DFT results

According to PBE, Dy1 Ga1 [Cmcm, no. 63] (remark: 4f moments left out) has a net magnetic moment of 0.00 μB/atom. According to r²SCAN+U, Fe2 O5 Rb3 [Cm, no. 8] (remark: the magnetic order is undecided) has a net magnetic moment of 0.00 μB/atom. According to r2SCAN, Ca2 P4 Si1 [I-42d, no. 122] has a net magnetic moment of 0.00 μB/atom. At the r2SCAN level, F6 Mg2 Na1 Tl1 [P4/mmm, no. 123] shows a net magnetic moment of 0.00 μB/atom. At the r2SCAN level, NaMoS2 [F-43m] shows a net magnetic moment of 0.00 μB/atom. At the PBE level, Cs2 Se3 Si1 [C2/m, no. 12] shows a net magnetic moment of 0.00 μB/atom. At the PBE level, Cr2 Li1 Te4 [Fd-3m, no. 227] shows a net magnetic moment of 0.76 μB/atom. At the PBE level, disodium tetrafluoroberyllate (Na2BeF4) [Fddd, no. 70] shows a net magnetic moment of 0.00 μB/atom.